Calculated properties

| compound | space group | theory | remark | formation energy per atom [eV atom⁻¹] |
|---|---|---|---|---|
| Si3GeSn2 | P3m1 | r²SCAN | - | 0.17 |
| Y₄Si₅Ge | C2/m | r²SCAN | - | -0.73 |
| VCr2GaO6 | R3 | r²SCAN | not the ground state | -2.38 |
| AlNiLa | P-6m2 | rSCAN | - | -0.39 |
| Al₃In₄P₂As₅ | R3m | PET-MAD-S 1.6 (machine-learned potential) | - | -0.46 |
| TaHf₂NbSi₄ | Pmmm | PET-OMAD-S (machine-learned potential) | - | -0.43 |
| FeAu9Cu2 | P4/mmm | PET-OMat-S (machine-learned potential) | - | 0.03 |
| MgCdHg2Te4 | P3m1 | r2SCAN+D3(BJ) | doubtful: it includes the strain energy of another functional's geometry | -0.48 |